DFT results

* InVF3 (Pm-3m, No. 221): DFT-HSE06 calculated band-gap energy 2.2 eV
* tetragonal pentamolybdenum trisilicide(110) slab: DFT-r2SCAN WF 4.8 eV
* B3Se2S (P-3m1, No. 164): r2SCAN+rVV10 ρ_calc 4.00 g/cm3, signed distance to the hull of all other phases (positive above) 36 meV per atom, cohesive energy of the solid 4.85 eV atom⁻¹
* NaCu2SbS4(101) slab (I-4, No. 82): r2SCAN+rVV10 (remark: may be polar) surface formation energy 0.5 J m⁻²
* Ti4Ga2C3 (P-3m1): a learned potential, on slabs that it relaxed and DFT didn't area-weighted surface energy of the Wulff shape (MLIP-relaxed slabs, no DFT relaxation) 1.56 J m⁻², Wulff area fraction of the main facet family from slabs relaxed with a machine-learning potential but not with DFT 54 %, equilibrium crystal shape (ECS) flatness (slabs relaxed by ML potential, not DFT) 1.69, elongation of the Wulff construction from slabs optimized with a machine learning interatomic potential but not with DFT 1, Wulff shape sphericity (MLIP-relaxed slabs, no DFT relaxation) 0.82
* hafnium oxide phosphate (Hf2O(PO4)2) (Cmce, No. 64), (100) surface: DFT-r2SCAN ionization potential (IP) 7.8 eV
* zinc germanium nitride (ZnGeN2) (Pmc2_1, No. 26), (010) surface: DFT-r2SCAN ionization potential (IP) 5.3 eV
* AgVO3 (Pnma): DFT-r2SCAN calculated minimum vertical gap between the valence and conduction bands 1.41 eV
* HfW7N12 (P-31m), interstitial H: DFT-r2SCAN binding energy of an extra hydrogen atom to the host lattice 0.94 eV, effective volume of one added hydrogen atom -0.1 Å^3, change in total magnetization of the cell upon insertion of one H atom 0.00 μ_B
* MgPt3(10-11) slab (R-3m, No. 166): r2SCAN+rVV10 (remark: perhaps lowered by a distortion) surface formation energy 1.6 J m⁻²
* TaPd12(111) slab (Im-3, No. 204): DFT-r2SCAN WF 4.9 eV
* tetragonal lutetium pyrogermanate, Cu in an interstitial position (Cu_i): the study of a defect (r2SCAN, against HSE06's band edges) defect formation enthalpy at mid-gap EF under the growth conditions most favourable to the defect 1.68 eV, formation energy of interstitial Cu at mid-gap, referenced to elemental Cu 1.68 eV
* Y7NiPd2 (Cmc2_1, No. 36): BEEF-vdW cell volume per atom 27 A^3/atom
* Ni9SiTe2 (P4mm, No. 99): DFT-r2SCAN ρ_calc 7.89 g/cm3, signed distance to the hull of all other phases (positive above) 37 meV per atom, cohesive energy of the solid 4.43 eV atom⁻¹, N(EF) 0.77 per eV per atom
* CuCdGaS3 (I-42d, No. 122): DFT-HSE06 calculated band-gap energy 1.9 eV
* SnClF2 (Cm, No. 8): DFT-HSE06 calculated band-gap energy 4.2 eV
* MgAuGa(10-11) slab (P-62m, No. 189): DFT-r2SCAN surface formation energy 0.8 J m⁻²
* SrLaAlGeO6 (P4_2/mmc, No. 131): DFT-HSE06 calculated minimum vertical gap between the valence and conduction bands 5.18 eV, calculated band gap with SOC 5.17 eV
* Zr2N2Te(01-11) slab (P-3m1, No. 164): r2SCAN+rVV10 surface formation energy 1.0 J m⁻²
* Cu8SnS6 (Pmn2_1, No. 31), no spin: DFT-r2SCAN cell volume per atom 19 A^3/atom
* HfZr2TiC2N2 (Cmmm): DFT-PBEsol ΔEf -1.4 eV atom⁻¹
* La2Ni2S(01-15) slab (R-3m, No. 166): RPBE N adsorption energy (RPBE) -1.04 eV, ΔE_NH2* (RPBE) -0.62 eV, N adsorption energy minus NH2 adsorption energy (RPBE) -0.42 eV
* gallium antimonate (GaSbO4) (P2_12_12, No. 18): r2SCAN+rVV10 conduction-band effective mass 0.25 m₀
* BaSr2Sc6Zr6Sb6S3 (Pmmn, No. 59): DFT-r2SCAN surface energy of the most stable facet and termination 0.41 J m⁻², work function Φ for the most stable facet and termination 1.19 eV
* K2HgSnS4 (I-42m, No. 121), compare: mixture: DFT (LDA) calculated LDA band gap 1.88 eV
* NdCuSi (P6_3/mmc, No. 194): DFT-r2SCAN (remark: 4f levels left out) calculated band-gap energy 0.0 eV
* gallium vanadate (GaVO4) (C2/m, No. 12): DFT-PBEsol shear modulus 46 GPa, Young's modulus 126 GPa
* Hf2Zr2C3 (C2/m, No. 12): DFT-r2SCAN net magnetization 0.0 Bohr magnetons per atom
* BeB12H12 (C2/c): HSEsol net magnetization 0.0 Bohr magnetons per atom
* BaGdO2F (Imma, No. 74): DFT-r2SCAN compression modulus 98 GPa
* Pd3Pt2Be4 (I4/mmm): DFT-r2SCAN ρ_calc 11.80 g/cm3, signed distance to the hull of all other phases (positive above) 36 meV per atom, cohesive energy of the solid 4.93 eV atom⁻¹, N(EF) 0.25 per eV per atom
* Ag3Hg2Zn2 (I4/mmm), (107) surface: DFT-r2SCAN WF 4.4 eV